Simulation summary

Zr5FeBi2 in Pbam
functional: DFT-r2SCAN
Bi 6p PDOS per atom integrated over occupied states: 3.7
EF-referenced center of mass of the occupied Bi 6p partial DOS: -3.65 eV

NaLiGeSe3 in Cmcm
functional: DFT-HSE06
theoretical direct gap Eg^dir: 1.09 eV
theoretical energy gap including spin-orbit interaction: 0.86 eV

CaAs2O6 in P63/mcm
functional: r²SCAN shifted to the HSE06 gap
threshold energy for direct absorption of 1 per micrometer: 6.12 eV
theoretical onset–gap separation (E_onset − E_gap): 0.47 eV
threshold energy for direct absorption of 10 per micrometer: 6.52 eV
direct absorption coefficient at 589 nm: 0.00 per μm
ideal solar cell efficiency for a 0.5 μm thick absorber with direct absorption only: 0.0 %

monoclinic AgAu2Mg8 in C2/m, monoclinic
functional: DFT-r2SCAN
spectral extent of optical hyperbolicity: 0.00 eV
mean interband ε″ (800–2500 nm): 58